PBEsol gives GaB2Al3N6 (P31m) an electron band mass of 0.44 m₀.
PET-OMAD-S (machine-learned potential) gives WMoGeSi₃ (Amm2) an isotropic shear modulus μ (Hill approximation) of 156.2 GPa, a VRH Young's modulus of 372.5 GPa, a polycrystalline Poisson's ratio ν (Hill average) of 0.192, a longitudinal wave speed c_L in a polycrystal of 6.820 km/s, a v_t (polycrystal) of 4.209 km/s and a Debye temperature Θ_D from the average sound velocity of 577.6 K.
PBEsol predicts that the CoCdAs(100) surface (P4/nmm) (4.0 Å film) has an average nearest-neighbor distance of 2.408 Å, a film thickness t from the outermost nuclear positions of 2.616 Å and a minimum nearest-neighbour distance of 2.313 Å.
r²SCAN predicts that TiV₂TaO₈ (Pm) has a mean interatomic distance between vanadium and its 6 nearest neighbouring atoms of 1.973 Å.
In experiments on undoped InP (cubic (-43m), F-43m), the band gap is 1.35 eV. HSE06@PBE predicts that As substituting for P in zinc-blende InP (F-43m) (1 in 16) has a calculated widest DOS gap near the Fermi level E_F of 0.991 eV and a calculated energy gap between occupied and unoccupied states of 0.991 eV.
PBE predicts that the MgAgAs-type LuAuSn(110) surface (11.8 Å film) has a surface energy per unit area of 1.19 J/m2.
r²SCAN predicts that a neutral vacant Ti site (Va(Ti)) in TiW₂ (Cmmm) (36-atom cell) has a mean density of states in a window of roughly ±0.4 eV centred on E_F of 0.901 states/eV per atom.
PW91 predicts that the eta-AuSn₄(001) surface (Ccce) (13.1 Å film) has a work function φ of 4.16 eV.
HSE06@PBE predicts that the MgCd₂Te₃(010) surface (Imm2) (20.6 Å film) has a calculated lowest direct bandgap of 2.237 eV.
SevenNet-l3i5+D3(BJ) (machine-learned potential) gives Bi₂Ge₂O₇ (Fd3̄m) an enthalpy of formation of -1.54 eV/atom.
optB88-vdW predicts that Ge2BiSbTe5 (R3m) (remark: doubtful: it includes the strain energy of another functional's geometry) has an enthalpy of formation of -0.12 eV/atom.
PBEsol predicts that SrBaPbF₆ (P3m1) has a static k value of 15.7.
revPBE+D3(BJ) gives the In₃Ga₂AsSb₄(112̄0) surface (R3m) (4.5 Å film) (remark: doubtful: it includes the strain energy of another functional's geometry) a surface energy per unit area of 0.59 J/m2.
PET-MAD-S 1.6 (machine-learned potential) gives La₂AgCuSb₄ (P4̄m2) a volume per atom of 25.8 Å3/atom.
PET-OMAD-S+D3(BJ) (machine-learned potential) gives ScSbSeTe₂ (R3m) a volume per atom of 26.4 Å3/atom.
MACE-MPA-0 (machine-learned potential) gives SnSi7 (P-43m) an isotropic shear modulus μ (Hill approximation) of 39.58 GPa, a VRH Young's modulus of 102.2 GPa, an enthalpy of mixing ΔH_mix with respect to pure Fd3̄m silicon and Fd3̄m tin of 78.42 meV atom⁻¹, a polycrystalline Poisson's ratio ν (Hill average) of 0.290, a theoretical Vickers hardness (H_v, empirical model) of 5.977 GPa and a longitudinal wave speed c_L in a polycrystal of 6.746 km/s.